formula	space group	system	functional	remark	result
Fe single atom on a free-standing 1H-WSe2 monolayer with a single O-for-Se substitution in the top Se layer	-	adsorbed from above, 81-atom sheet supercell	r2SCAN+rVV10	-	energy of the highest occupied state referenced to the atom-side vacuum level -4.25 eV; lowest unoccupied level relative to vacuum on the atom side -3.73 eV
clean TiN(100)	-	C atom (in C2H5Zn; bonded to 3 H and C) of the adsorbed product of the step ZnEt2 → ZnEt* + Et*, surface coverage 0.86 nm⁻²	r2SCAN on r2SCAN+rVV10 geometries	the product may have lower forms	Bader atomic charge q(C) in the electronic ground state 0.08 e; Q_Bader of C (final state, incl. core-hole charge) -1.06 e; core-hole-induced increase in the adsorbate's Bader electron count (overestimates CT) 0.57
wurtzite AlN	P63mc	Hf on Al's site next to interstitial H, charge -1, spin 1/2, about C1 symmetry, nucleus: Al with 4 N at 1.87 to 1.92 Å, 2.97 Å from the atom with the most spin	DD-PBE0 on HSE06 geometries	the isotropic part lacks core polarization	isotropic ²⁷Al HFCC 11.8 MHz; ²⁷Al dipolar hyperfine coupling b (A∥ = a_iso + 2b) 7.96 MHz
dissociation of adsorbed Si2H6 into SiH3SiH2* and H* on Si-terminated Mo3Si(110) bearing 3.7 N(CH3)2 per nm²	-	1.35 nm² surface supercell	harmonic transition-state theory on rev-vdW-DF2	this method missed its lab check on clean surfaces' barriers; the saddle has no imaginary mode on a rigid slab; the layer rearranges into a higher form than its reference, and a lower one may exist; the search may have missed a lower arrangement of the layer	log10 of the reactive sticking coefficient at 300 °C, neglecting site blocking by the layer 0.0